Calculated properties

| crystal | theory | remark | energy of a form that breaks surface bonds, relative to the lowest intact form [eV] |
|---|---|---|---|
| 6-atom Ir cluster adsorbed on Si(111) whose top Si atoms each carry one CH<sub>3</sub> | r²SCAN+rVV10 | this method missed its lab check; reactions weren't searched for, so a lower one may exist | -17.63 |
| a 4-atom Cu cluster on TiN(111), with a full layer of NH in the places of the next N | r²SCAN+rVV10 | an idealized termination; this method missed its lab check; reactions weren't searched for, so a lower one may exist | -0.95 |
| Bi_5 cluster on Mo(110) with a 1/2 ML (2×1) O overlayer in threefold hollows | r²SCAN+rVV10 | this method missed its lab check; reactions weren't searched for, so a lower one may exist | -0.07 |
| W_5 on clean NiAl(110) | r²SCAN+rVV10 | this method missed its lab check; reactions weren't searched for, so a lower one may exist | -0.11 |
| monolayer MoTe<sub>2</sub> with an adsorbed Co_5 cluster | r²SCAN+rVV10 | this method missed its lab check; reactions weren't searched for, so a lower one may exist | -4.44 |
| adsorbed Mn6 cluster on the basal plane of monolayer 1T-PtSe<sub>2</sub> | r²SCAN+rVV10 | this method missed its lab check; reactions weren't searched for, so a lower one may exist | -9.24 |
| Al(111)-supported Mn3 cluster | r²SCAN+rVV10 | this method missed its lab check; reactions weren't searched for, so a lower one may exist | -0.03 |